adsorbate-free Co(0001), surface Co atom (bonded to 9 Co, and to S of the adsorbate; 0.1 Å above the adsorbate-free surface's top heavy atom; one of 2 alike) beside intact adsorbed PhSH, adsorbed at an areal density of 1.19/nm² by RPBE ΔSCF on r2SCAN+rVV10 geometries (remark: its lab check passed, but had no case like this; its calibration, in a metal, may not carry over; at best metastable, as a reacted form is lower; about the mean of a spin-split line) → core-level Co 2p3/2 binding energy (from the Fermi level, calibrated to one measured line) 778.18 eV
GaF₃(01-12) with a single GaF₃ unit added, reaction GaI2* + F* → GaFI2(g) at the added Ga atom (originally bonded to 6 F), in-plane supercell area: 2.01 nm2 by rev-vdW-DF2//r2SCAN+rVV10 (remark: not checked against measurements) → desorption energy of the etch product 1.97 eV
the gas-phase dissociative ionization e⁻ + MgCp(OtBu) → MgCp + OtBu⁺ (rearranged) + 2 e⁻ by ωB97M-V//ωB97X-D3(BJ) (remark: not checked against measurements) → thermochemical threshold energy at 0 K 10.04 eV
gaseous RuCp(dmpd), name: (cyclopentadienyl)(2,4-dimethylpentadienyl)ruthenium by binary-encounter-Bethe (BEB) theory on G0W0 levels//ωB97X-D3(BJ) (remark: not checked against measurements) → electron-impact ionization rate coefficient (Maxwellian electrons, kT = 2 eV) 2.4e-15 m³/s, electron-impact ionization rate coefficient (Maxwellian electrons, kT = 3 eV) 1.4e-14 m³/s, electron-impact ionization rate coefficient (Maxwellian electrons, kT = 5 eV) 7e-14 m³/s, electron-impact ionization rate coefficient (Maxwellian electrons, kT = 10 eV) 3.1e-13 m³/s
reaction Al(N(CH₃)₂)3I* → Al(N(CH₃)₂)3* + I* on Al/Cu-terminated η2-CuAl(001) (axes b < c < a) by optB88-vdW//rev-vdW-DF2 (remark: this method puts whole depositions too far uphill) → reaction energy (each species adsorbed separately) -0.04 eV
amorphous In-Ga-Zn oxide (In:Ga:Zn = 1:3:6), O atom (of a hydroxyl; neighbours Zn at 1.96 Å (which has 4 O), Zn at 2.00 Å (4 O), Zn at 2.21 Å (4 O); H at 0.979 Å; 0.98 Å from the defect) at interstitial H (charge +1; as a hydroxyl; nearest metals Zn at 2.4 Å, Zn at 2.4 Å, Zn at 2.6 Å, Ga at 2.8 Å and Zn at 2.8 Å) by HSE06 on r2SCAN geometries (remark: such values missed their lab check; a learned potential made the glass; includes a lasting rearrangement of the glass) → quadrupole coupling C_Q of ¹⁷O -5.31 MHz, field-gradient asymmetry η 0.50
AlH2(Me-amd) adsorbed on Al-terminated NiAl(100), Me-amd: N,N'-dimethylacetamidinate by optB88-vdW//rev-vdW-DF2 (remark: the same calculation in rev-vdW-DF2 missed its lab check) → adsorption energy (negative if bound) -3.77 eV, formation energy (against Al(s), CH4(g), NH3(g) and H2(g)) 0.06 eV
cubic SiC (F-43m, no. 216), Sn on Si's site at the Si core of the 90° Shockley partial, Burgers vector 1/6⟨112⟩, line along ⟨110⟩, glide plane (111), core structure: glide set, with the double-period reconstruction, one defect per 12.3 Å of line by r2SCAN → distance from Sn to its nearest atom (at the core, charge 0) 2.12 Å, Löwdin charge of Sn (at the core, charge 0) 1.08 e, distance of its best site from the core's centre (charge 0) 1.9 Å, excess Voronoi volume of its best site in the clean core (charge 0) 9.2 %